| Crystal | Space group | Functional | Result |
|---|---|---|---|
| cubic K4AgZn3F12 | Im-3m, cubic | HSE06 | theoretical bandgap 1.89 eV |
| orthorhombic La3Pt2Cu2Si4 | Immm, orthorhombic | r2SCAN | ⟨V_Bader⟩(La) 21.8 Å3; ⟨V_Bader⟩(Pt) 21.6 Å3; ⟨V_Bader⟩(Cu) 18.3 Å3; ⟨V_Bader⟩(Si) 18.5 Å3 |
| monoclinic Cs2Pa2PuTe6 | C2/m, monoclinic | r2SCAN+rVV10 | d_NN(Pa–Te) 3.11 Å; d_NN(Pu–Te) 3.19 Å; d_NN(Cs–Te) 3.80 Å |
| monoclinic ordered Cs0.4Rb0.6Br | C2/m, monoclinic | HSE06 | theoretical bandgap 5.20 eV |
| tetragonal Cu2PdSnSe4 | I-42m, tetragonal | r2SCAN | atomic volume 23.0 A^3/atom |
| hexagonal Zr3CuAl3Ge2 | P-62m, hexagonal | r2SCAN | Zr 4d contribution to N(E_F) in states per eV per Zr atom 0.42; Cu 3d contribution to N(E_F) in states per eV per Cu atom 0.026; Al 3p contribution to N(E_F) in states per eV per Al atom 0.047; Ge 4s contribution to N(E_F) in states per eV per Ge atom 0.001; Ge 4p contribution to N(E_F) in states per eV per Ge atom 0.020 |
| triclinic Bi2NiOsO8 | P-1, triclinic | r2SCAN+U | absolute local spin moment on Ni including SOC 1.58 μ_B |
| Nb12PtAu3 | Pmmm | r2SCAN | ΔH_f -0.21 eV/atom |
| K3CeBr7 | Cm | r2SCAN+rVV10 shifted to the HSE06 gap | theoretical energy difference ΔE (absorption onset minus band gap) 0.08 eV; direct absorption onset at α = 10 μm⁻¹ 1.91 eV; linear absorption coefficient (direct transitions, 589 nm) 5.0 per μm; limiting efficiency of a 0.5-micrometre-thick solar cell based on the direct absorption spectrum 28.9 % |
| monoclinic MgMnAu2O6 | C2/c, monoclinic | r2SCAN+U | magnitude of C_Q(Mn) 28.6 MHz; highest ν_NQR(Mn) 7.90 MHz |
| monoclinic Hf5ZrN6 | C2/m, monoclinic | r2SCAN | mean Bader charge on hafnium atoms 2.05 e; mean Bader charge on zirconium atoms 1.83 e; mean Bader charge on nitrogen atoms -2.02 e |
| Gd2CI | P63/mmc | r2SCAN | spontaneous magnetization 1.83 T; spin polarization at the Fermi level -31 % |
| monoclinic SrCoPuO5 | C2/c, monoclinic | r2SCAN+U | d_NN(Co–O) 1.94 Å; d_NN(Pu–O) 2.00 Å; d_NN(Sr–O) 2.45 Å |
| monoclinic CuTi2O2(PO4)2 | P2_1/c, monoclinic | r2SCAN | atomic volume 11.3 A^3/atom |
| rhombohedral Li2SrPbCl6 | R3, rhombohedral | r2SCAN+rVV10 | E above hull 47 meV per atom; cohesive energy of the solid 3.74 eV/atom; mass per unit volume 3.66 g/cm^3; SOC-corrected formation energy -2.090 eV/atom |
| tetragonal MgZrRh | P4/nmm, tetragonal | r2SCAN | atomic volume 18.2 A^3/atom |